Formula  Symmetry  System  Method  Result
triclinic Cu2InAlSeS3  P1  -  DFT-r2SCAN  density ρ 4.49 g/cm^3; energy relative to competing phases 25 meV per atom; cohesive energy per atom 3.91 eV atom⁻¹
tetragonal LiSc4GeTe4  I4/m  -  Meep, on r²SCAN+rVV10  extinction ratio of the wire-grid polariser at a wavelength of 365 nm 23.0 dB; wire-grid polarizer transmittance at 365 nm 67 %
trigonal BaTa2O6  P-31m  temperature: 300  Boltzmann equation in the hybrid HSE06  HSE06-BTE ⟨κl⟩ at 300 K 3.41 W/(m K); lowest principal lattice thermal conductivity (LTC) at 300 K from an HSE06 phonon BTE calculation 1.82 W/(m K); highest-to-lowest directional ratio of lattice thermal conductivity κl at 300 K obtained by solving the BTE with HSE06 2.32; average phonon broadening relative to mode frequency at 300 K from the BTE with the HSE06 hybrid functional 2.62 %; relative coherence contribution to the lattice thermal conductivity at 300 K (BTE, HSE06) 7.24 %
hexagonal Ba3(BO3)P  P63/mmc  -  strained cells' levels (r²SCAN, without spin-orbit coupling)  deformation potential E_def of the valence band 2.6 eV
orthorhombic CuBeGaSe3  C2221  temperature: 300  DFT-r2SCAN  highest principal lattice thermal conductivity (LTC) at 300 K from an r2SCAN phonon BTE calculation 10.61 W/(m K); κL (avg., isotopically pure, 300 K, r2SCAN-BTE) 10.16 W/(m K); four-phonon contribution to the total scattering rate of heat-carrying phonons at 300 K (BTE, r2SCAN) 9.9 %; thermal-conductivity-weighted median phonon mean free path at 300 K from r2SCAN BTE calculations 246.0 nm; r2SCAN-BTE κl ∥ a at 300 K 9.07 W/(m K); κph(300 K) parallel to b from the Peierls–Boltzmann equation at the r²SCAN level 10.31 W/(m K)
orthorhombic Ti4SiC2  Cmcm  -  DFT-r2SCAN  density ρ 4.43 g/cm^3; energy relative to competing phases 143 meV per atom; cohesive energy per atom 6.30 eV atom⁻¹; N(EF) 0.41 per eV per atom
hexagonal KNb6Se8  P-6  -  DFT-r2SCAN  shear modulus 51 GPa; modulus of elasticity 127 GPa
ε-FeSi  P213  -  DFT-r2SCAN  TDDFT reflectance at 58.4 nm 39.2 %; TDDFT reflectance at 30.4 nm 0.69 %; TDDFT absorption depth at 58.4 nm 7.8 nm; TDDFT absorption depth at 30.4 nm 30.0 nm
rhombohedral Ag3TeSe  R32  -  DFT-r2SCAN  V/N 23.6 Å³/atom
TlHClF  Ima2  -  the Bethe-Salpeter equation for an X-ray absorption spectrum (on r²SCAN's bands)  BSE absorption cross-section at the first Cl K-edge peak 0.20 Mb
rhombohedral Ca3MoO6  R-3  -  DFT-r2SCAN  highest principal lattice thermal conductivity (LTC) at 300 K from an r2SCAN phonon BTE calculation 6.75 W/(m K)
cubic Ca3Cu4Zn4 (310) surface  I-43m  -  DFT-r2SCAN  E_surf 1.07 J m-2
tetragonal Hg2CdZnS4  I-4  temperature: 600, bands: hse06, carriers: electrons, doping: 19  strained cells' stresses (r²SCAN+rVV10)  AMSET input longitudinal modulus 91 GPa
Al3BC3  P63/mmc  -  DFT-HSE06  theoretical E_gap 2.62 eV
BiNiIO6  P-31c  -  r²SCAN+U  density ρ 7.01 g/cm^3; energy relative to competing phases -74 meV per atom
rhombohedral BiMg2FeO6  R3  temperature: 300  DFT-HSE06  fractional four-phonon scattering rate Γ4/Γ_tot of heat-carrying phonons at 300 K from the HSE06 Boltzmann transport equation (BTE) 3.4 %; HSE06 BTE mean free path Λ50 at 50% thermal conductivity accumulation at 300 K 83.6 nm